Simulation summary

HSE run on monoclinic HfO2 (space group P21/c), Ti on Hf's site next to a vacancy of O, charge -2, spin 1, on the O site with 4 Hf at a mean 2.20 Å, about C1 symmetry, nucleus: Hf with 7 O at 2.07 to 2.26 Å, 3.39 Å from the atom with the most spin (remark: hardly checked against measurements for such a metal; the isotropic part lacks core polarization) finished: principal ¹⁷⁷Hf hyperfine value (smallest in size) = 3.36 MHz, principal ¹⁷⁷Hf hyperfine value (middle in size) = 3.60 MHz, principal ¹⁷⁷Hf hyperfine value (largest in size) = 3.83 MHz